First-principles data

- monoclinic MnNaO4Rb2 (P2_1/m): r²SCAN+U and HSE06 electronic permittivity 2.77, ionic permittivity 4.92, refractive index 1.67, birefringence 0.028, reflectance below the gap 0.062, electronic polarisability 12.3 Å³ per formula unit
- hexagonal Cl3Nd3O6U (P6_3/m), absolute temperature 300 K: r2SCAN median speed (heat carriers along the worst direction) 1.5 km/s, median lifetime (heat carriers along the worst direction) 6.7 ps